Computed values

At the DFT (r2SCAN) level, SbO5P (C2/c) shows a modulus of rigidity (G) of 52 GPa and a Young's modulus E of 133 GPa.

According to G₀W₀@r²SCAN, InBa5I4 (I4/m) has a band narrowing at EF from r2SCAN to G0W0 of -1 %, a width of the occupied bands in r²SCAN-based single-shot GW of 0.92 eV and a quasiparticle residue ZF at the Fermi surface in G₀W₀ starting from r2SCAN of 0.63.

According to DFT (r2SCAN), AlLa3Se6 (Cmc21) has an EPC constant λ at an n-type doping level of 0.1 electrons/atom (r2SCAN) of 0.69, an ω_log (r2SCAN, electron doping of 0.1 e/atom) of 12.2 meV, a r2SCAN superconducting transition temperature from anisotropic theory with 0.1 added electrons per atom of 5.2 K and a Tc at 0.1 e/atom electron doping (r2SCAN) of 4.6 K.

At the DFT (r2SCAN) level, NiSi3P4 (I-42m) shows a B0 of 116 GPa.

At the r²SCAN+rVV10 level, ZnMoTi2 (P4/mmm) shows a D_calc of 6.88 g cm⁻³, a formation energy with respect to competing phases of -13 meV atom⁻¹, a cohesive energy of the solid of 4.59 eV atom⁻¹ and an electronic density of states at the Fermi level N(EF) of 0.92 per eV per atom.

At the hybrid DFT (HSE06) level, HgCu2GeTe3S (Cm) shows a thermal-conductivity-weighted median phonon mean free path at 300 K from HSE06 BTE calculations of 56.4 nm and a 4ph share of the total scattering rate of heat-carrying phonons at 300 K (HSE06 phonon BTE) of 22.3 %.

According to Meep, on r²SCAN with the gap of HSE06, IrCa3NaO6 (R-3c) has an extinction ratio of the wire grid at 248 nm of 2.7 dB and a wire-grid transmittance T at λ = 248 nm of 85 %.

At the Meep, on r²SCAN level, Ba3MgSi8 (R32) shows an extinction ratio of the wire grid at 193 nm of 10.7 dB and a wire-grid transmittance T at λ = 193 nm of 28 %.

At the r²SCAN, with independent particles level, NbSc6O12 (R-3) shows an imaginary refractive index k of the film at 248 nm of 0.59 and a film n at 248 nm of 2.62.

According to r²SCAN+rVV10 with independent particles and HSE06's gap, at long wavelengths, In2MnF6 (Imma) has a Δn(ω→0) in the IPA of 0.047 and a n(0) (IPA) of 1.57.

At the DFT (r2SCAN) level, the (20-1) surface plane of PtLa2Si2 (C2/m) shows a γ_surf of 0.82 J m-2.

According to r²SCANh, CaCd3O4 (Cmmm) has a static dielectric constant ε0 of 15.8.